DFT results

formula  space group  case  functional  V/N [Å³/atom]
GaMn3Hf2  R-3m  +1% (0001) biaxial strain  HISS  15